First-principles data

With r²SCAN, we obtain for the tetragonal MgTaN<sub>2</sub>(101) surface (I4<sub>1</sub>/amd, No. 141) (11.5 Å thick film) a workfunction of 2.88 eV.

With BEEF-vdW, we obtain for the (010) surface of Hf6CoPd2 (Amm2) (13.7 Å film) a workfunction of 4.34 eV.

With HSE06, we obtain for the (100) surface of Hf2Nb2CN2 (Imm2) (11.0 Å film) a workfunction of 2.95 eV.

With r²SCAN, we obtain for the orthorhombic CaMgNi<sub>2</sub>In<sub>4</sub>(010) surface (Amm2, No. 38) (10.5 Å thick film) a workfunction of 3.98 eV.

Calculations on the hexagonal U<sub>2</sub>Ni<sub>3</sub>Al(10-10) surface (P6<sub>3</sub>/mmc, No. 194) (13.4 Å thick film) with PBEsol yield a workfunction of 3.42 eV.

With PBEsol, we obtain for the orthorhombic ScZnIn<sub>2</sub>(001) surface (Cmcm, No. 63) (5.0 Å thick film) a workfunction of 3.88 eV.

Calculations on the (100) surface of ZrPd5Ag2 (I4/mmm) (8.1 Å film) with HSE12 yield a workfunction of 4.40 eV.

With PBEsol, we obtain for the tetragonal NiSe<sub>2</sub>(001) surface (I4<sub>1</sub>/amd, No. 141) (9.7 Å thick film) a workfunction of 4.89 eV.